an extra Ru atom in amorphous HfO2, charge 0, mean over cells' lowest sites by r²SCAN (remark: this method missed its lab check; a learned potential made the glass) → distance from Ru to its nearest atom 2.04 Å
an extra Ru atom in amorphous MgSiO3, charge +4, mean over cells' lowest sites by r²SCAN (remark: this method missed its lab check; a learned potential made the glass) → distance from Ru to its nearest atom 1.88 Å